GaAs, Zn–vacancy defect pair (ZnGa–VAs), charge -1, spin 1/2, about Cs symmetry, nucleus: As with 4 Ga at 2.45 to 2.49 Å, 2.49 Å from the atom with the most spin by PBEsol on HSE06 geometries (remark: this charge is never the stable one) → ⁷⁵As nuclear quadrupole coupling constant 25.4 MHz, local spin population from Voronoi analysis 0.051 electrons